DFT results

r2SCAN+rVV10 gives Tl2ReBr2F4 (C2/m) an electron effective mass m* (in-plane) of 12 m0, an electron density-of-states effective mass of 6.8 m0, a Nc at 300 K of 4.5e+20 cm^-3, a separation between the lowest conduction band and the next one of the same spin of 0.00 eV, an effective mass of holes of 33 m0 and a hole eff. mass (in-plane) of 23 m0. r2SCAN+rVV10 predicts that orthorhombic neptunium trichloride (NpCl3) (Cmcm, #63) has an electron effective mass m* (in-plane) of 43 m0, an electron density-of-states effective mass of 28 m0, a Nc at 300 K of 3.7e+21 cm^-3, a separation between the lowest conduction band and the next one of the same spin of 0.00 eV, an effective mass of holes of 28 m0 and a hole eff. mass (in-plane) of 22 m0. r2SCAN+U+rVV10 predicts that fluckite CaMn(HAsO4)2·2H2O has an electron effective mass m* (in-plane) of 0.51 m0, an electron density-of-states effective mass of 0.49 m0, a Nc at 300 K of 8.6e+18 cm^-3, a separation between the lowest conduction band and the next one of the same spin of 1.12 eV, a valence band DOS mass of 16 m0 and an effective density of states for holes at T = 300 K of 1.6e+21 cm^-3. r2SCAN+rVV10 gives monoclinic LaPI (C2/m, #12) an electron effective mass m* (in-plane) of 1.1 m0, an electron density-of-states effective mass of 1.8 m0, a Nc at 300 K of 5.8e+19 cm^-3, a spacing of the two lowest CBs of 0.30 eV, an effective mass of holes of 1.8 m0 and a hole eff. mass (in-plane) of 1.2 m0. r2SCAN+rVV10 predicts that monoclinic TlSeO2F (P21/m, #11) has an electron effective mass m* (in-plane) of 0.74 m0, an electron density-of-states effective mass of 2.4 m0, a Nc at 300 K of 9.5e+19 cm^-3, a spacing of the two lowest CBs of 0.00 eV, an effective mass of holes of 1.8 m0 and a hole eff. mass (in-plane) of 2.1 m0. r2SCAN+rVV10 predicts that monoclinic hafnium pentatelluride (HfTe5) (Cm, #8) has an electron effective mass m* (in-plane) of 0.12 m0, an electron density-of-states effective mass of 0.24 m0, a Nc at 300 K of 2.9e+18 cm^-3, a spacing of the two lowest CBs of 0.44 eV, an effective mass of holes of 0.33 m0 and a hole eff. mass (in-plane) of 0.22 m0. r2SCAN+rVV10 gives ScPS4 (P-1) an electron effective mass m* (in-plane) of 0.93 m0, an electron density-of-states effective mass of 2.2 m0, a Nc at 300 K of 8e+19 cm^-3, a spacing of the two lowest CBs of 0.52 eV, an effective mass of holes of 1.5 m0 and a hole eff. mass (in-plane) of 1.6 m0. r2SCAN+rVV10 gives monoclinic SrMg2I6 (C2/m, #12) an electron effective mass m* (in-plane) of 0.54 m0, an electron density-of-states effective mass of 0.71 m0, a Nc at 300 K of 1.5e+19 cm^-3, a spacing of the two lowest CBs of 0.17 eV, an effective mass of holes of 1.2 m0 and a hole eff. mass (in-plane) of 3.2 m0. r2SCAN+rVV10 gives monoclinic Bi3InS6 (P21/m, #11) an electron effective mass m* (in-plane) of 0.47 m0, an electron density-of-states effective mass of 0.51 m0, a Nc at 300 K of 9.1e+18 cm^-3, a spacing of the two lowest CBs of 0.20 eV, an effective mass of holes of 0.57 m0 and a hole eff. mass (in-plane) of 0.67 m0. r2SCAN+rVV10 predicts that triclinic C20H20MnN2O8 (P-1, #2) has an electron effective mass m* (in-plane) of 3.4 m0, an electron density-of-states effective mass of 3.6 m0, a Nc at 300 K of 1.7e+20 cm^-3, a separation between the lowest conduction band and the next one of the same spin of 1.20 eV, an energy separation to the opposite-spin conduction band minimum of 0.05 eV and an effective mass of holes of 41 m0. r2SCAN+rVV10 gives monoclinic lead titanate (PbTiO3) (P21/m, #11) an electron effective mass m* (in-plane) of 1.2 m0, an electron density-of-states effective mass of 5.8 m0, a Nc at 300 K of 3.5e+20 cm^-3, a spacing of the two lowest CBs of 0.00 eV, an effective mass of holes of 1.4 m0 and a hole eff. mass (in-plane) of 1.2 m0. r2SCAN+rVV10 predicts that monoclinic CeIBr3 (C2/m, #12) has an electron effective mass m* (in-plane) of 44 m0, an electron density-of-states effective mass of 40 m0, a Nc at 300 K of 6.5e+21 cm^-3, a spacing of the two lowest CBs of 0.00 eV, an effective mass of holes of 6.0 m0 and a hole eff. mass (in-plane) of 5.8 m0. r2SCAN+rVV10 predicts that monoclinic LiAlP2Se6 (C2, #5) has an electron effective mass m* (in-plane) of 0.68 m0, an electron density-of-states effective mass of 2.6 m0, a Nc at 300 K of 1e+20 cm^-3, a spacing of the two lowest CBs of 0.08 eV, an effective mass of holes of 1.3 m0 and a hole eff. mass (in-plane) of 0.98 m0. DFT (r2SCAN) predicts that monoclinic heptascandium decachloride (Sc7Cl10) (C2/m, #12) has an electron effective mass m* (in-plane) of 11 m0, an electron density-of-states effective mass of 6.8 m0, a Nc at 300 K of 4.4e+20 cm^-3, a separation between the lowest conduction band and the next one of the same spin of 0.00 eV, an energy separation to the opposite-spin conduction band minimum of 0.02 eV and an effective mass of holes of 5.8 m0. r2SCAN+rVV10 gives RuOF2 (Immm) an electron effective mass m* (in-plane) of 0.33 m0, an electron density-of-states effective mass of 6.4 m0, a Nc at 300 K of 4.1e+20 cm^-3, a separation between the lowest conduction band and the next one of the same spin of 0.04 eV, an effective mass of holes of 0.43 m0 and a hole eff. mass (in-plane) of 0.29 m0. DFT (r2SCAN) gives monoclinic Bi2ZnO4 (C2/m, #12) an electron effective mass m* (in-plane) of 0.46 m0, an electron density-of-states effective mass of 0.62 m0, a Nc at 300 K of 1.2e+19 cm^-3, a spacing of the two lowest CBs of 1.40 eV, an effective mass of holes of 1.1 m0 and a hole eff. mass (in-plane) of 0.97 m0. r2SCAN+rVV10 gives TlTaOBr2Cl2 (C2) an electron effective mass m* (in-plane) of 0.61 m0, an electron density-of-states effective mass of 2.8 m0, a Nc at 300 K of 1.2e+20 cm^-3, a spacing of the two lowest CBs of 2.22 eV, an effective mass of holes of 1.0 m0 and a hole eff. mass (in-plane) of 0.75 m0. r2SCAN+rVV10 predicts that orthorhombic C8H8Cl2N4Zn (Ccce, #68) has an electron effective mass m* (in-plane) of 5.6 m0, an electron density-of-states effective mass of 3.6 m0, a Nc at 300 K of 1.7e+20 cm^-3, a spacing of the two lowest CBs of 0.00 eV, an effective mass of holes of 4.0 m0 and a hole eff. mass (in-plane) of 3.9 m0. r2SCAN+rVV10 gives orthorhombic AuInS2 (Pccm, #49) an electron effective mass m* (in-plane) of 0.25 m0, an electron density-of-states effective mass of 0.39 m0, a Nc at 300 K of 6.1e+18 cm^-3, a spacing of the two lowest CBs of 0.23 eV, an effective mass of holes of 0.53 m0 and a hole eff. mass (in-plane) of 0.53 m0. r2SCAN+rVV10 gives monoclinic Mg(ClO3)2·2H2O (P21/c, #14) an electron effective mass m* (in-plane) of 2.8 m0, an electron density-of-states effective mass of 4.1 m0, a Nc at 300 K of 2.1e+20 cm^-3, a spacing of the two lowest CBs of 0.00 eV, an effective mass of holes of 3.8 m0 and a hole eff. mass (in-plane) of 4.2 m0. r2SCAN+rVV10 gives monoclinic Sb2P4O13 (C2/c, #15) an electron effective mass m* (in-plane) of 2.7 m0, an electron density-of-states effective mass of 3.9 m0, a Nc at 300 K of 2e+20 cm^-3, a spacing of the two lowest CBs of 0.03 eV, an effective mass of holes of 2.9 m0 and a hole eff. mass (in-plane) of 2.1 m0. r2SCAN+rVV10 predicts that monoclinic K(NH3)OH (C2/m, #12) has an electron effective mass m* (in-plane) of 0.51 m0, an electron density-of-states effective mass of 0.50 m0, a Nc at 300 K of 8.8e+18 cm^-3, a spacing of the two lowest CBs of 2.23 eV, an effective mass of holes of 12 m0 and a hole eff. mass (in-plane) of 15 m0. r2SCAN+rVV10 predicts that monoclinic RbTlPuSe3 (P21/m, #11) has an electron effective mass m* (in-plane) of 11 m0, an electron density-of-states effective mass of 8.8 m0, a Nc at 300 K of 6.5e+20 cm^-3, a separation between the lowest conduction band and the next one of the same spin of 0.00 eV, an effective mass of holes of 4.3 m0 and a hole eff. mass (in-plane) of 4.9 m0. r2SCAN+rVV10 gives Pb2ZnO2Br2 (C2/m) an electron effective mass m* (in-plane) of 0.33 m0, an electron density-of-states effective mass of 0.78 m0, a Nc at 300 K of 1.7e+19 cm^-3, a spacing of the two lowest CBs of 0.59 eV, an effective mass of holes of 0.93 m0 and a hole eff. mass (in-plane) of 0.82 m0.